| Crystal | Space group | System | Theory | Remark | Highest Γ-point phonon frequency [1/cm] |
|---|---|---|---|---|---|
| In2GaAlP4 | Cm | -3% biaxial strain in the (001) plane | DFT (r2SCAN) | without LO-TO splitting | 455 |
| SnGe₂CO₈ | Cmm2 | - | PET-MAD-S 1.6 (machine-learned potential) | doubtful: it relaxed to a cell whose proportions differ from the given one's by over 8%; without LO-TO splitting | 1548 |
| B1 ScSb | - | - | SevenNet-0 (machine-learned potential) | without LO-TO splitting | 135 |
| GaAl₃N₄ | Pm | -1% (010) biaxial strain | DFT-PBEsol | without LO-TO splitting | 736 |